cubic V3Si, +1% uniaxial strain along [110] by SCAN+rVV10 → density of states within about 0.2 eV of the Fermi level 1.415 states/eV per atom